r²SCAN predicts that InSe4Sn2 (I-42d, #122) has a formation energy of -0.46 eV per atom.
r²SCAN gives a substitutional Sb impurity at the Te site (Sb_Te) in ordered BaSe0.5Te0.5 (R-3m, #166) (1 in 7) (remark: doubtful) a largest spin moment on one atom of 0.583 μB.
HSE06 predicts that a neutral Ti vacancy (V_Ti) (next to 6 N) in C2N2TaTi3 (R-3m, #166) (32-atom cell) has a density of states within about 0.4 eV of the Fermi level of 0.221 states/eV per atom.
r2SCAN+D3(BJ)+SOC predicts that a neutral B-on-Ga antisite (B_Ga) in As2B2GaN (P3m1, #156) (54-atom cell, from the pure elements) (remark: doubtful: it includes the strain energy of another functional's geometry) has a formation energy of 2.10 eV.
MACE-MPA-0 (machine-learned potential) gives Co3IrTi2 (Pmn21, #31) (remark: doubtful: it relaxed to a cell whose proportions differ from the given one's by over 8%) a shear modulus (Hill average) of 57.75 GPa, a Young's modulus (Hill average) of 158.4 GPa, a highest zone-centre vibration of the computed cell of 261.6 cm⁻¹, an energy of mixing from TiIr2 and TiCo2 in the Pnma structure of -37.53 meV/atom, a Poisson's ratio (Hill average) of 0.371 and a longitudinal speed of sound in a polycrystal of 5.278 km/s.
PBEsol+D3(BJ) predicts that the (100) surface of SrBe2N2 (I4/mcm) (11.2 Å film) (remark: doubtful: it includes the strain energy of another functional's geometry) has a surface energy of 2.83 J/m².
PBEsol predicts that the (010) surface of Ag5Cu (Amm2) (7.0 Å film) has a surface energy of 1.20 J/m².
PBEsol predicts that the (100) surface of La5GaSe4 (I4/m) (9.6 Å film) has a surface energy of 0.90 J/m².